{"formula": "O1 Sn1", "sg": "Pmn2_1, No. 31", "case": "sheet, number of layers: 3", "xc": "rev-vdW-DF2", "electron affinity [eV]": 3.40, "experiment": "O1 Sn1 (P4/nmm): electron affinity = 3.8 eV (printed film about 4 nm thick, UPS)"}
{"formula": "Hf2 Mg1 O5 (010) surface", "sg": "Cmcm, No. 63", "case": "10.4 Å thin film", "xc": "GGA-PBEsol", "ionization energy [eV]": 7.12}
{"formula": "SbGaSe2Te", "sg": "R3m", "case": "sheet, 1 layer", "xc": "GGA-PBE", "remark": "doubtful: the gap is so narrow that the bands may be crossed or inverted", "theoretical smallest direct gap [eV]": 0.923}
{"formula": "B27-TiB", "case": "Ti-site Nb, site fraction 1/16", "xc": "GGA-PBEsol", "density of states within about 0.4 eV of the Fermi level [states/eV per atom]": 0.510}
{"formula": "ScNi2", "sg": "Fd-3m", "case": "Cu substituting for Ni, 1 in 16", "xc": "GGA-PBEsol", "substitution energy [eV]": 0.40}
{"formula": "Ge1 Si4 Sn5", "sg": "Cm, No. 8", "case": "neutral Si monovacancy (next to 3 Ge and 1 Sn), pure-element reservoirs, 30-atom supercell", "xc": "r2SCAN meta-GGA", "remark": "doubtful: it includes the strain energy of another functional's geometry", "defect formation energy [eV]": -0.42}
{"formula": "Ca2Zn2S3Se", "sg": "P3m1", "case": "(11-20) surface, 4.2 Å film", "xc": "GGA-PBE", "surface energy [J/m2]": 0.17}
{"formula": "I1 S1 Sb1", "sg": "Pnma, No. 62", "case": "S-site Cl, site fraction 1/8", "xc": "PBEsol+D3", "remark": "doubtful: the moment doesn't fit the electron count, so bands are partly filled on this k-mesh", "net spin moment of the cell [μB]": 0.629, "largest spin moment on one atom [μB]": 0.145}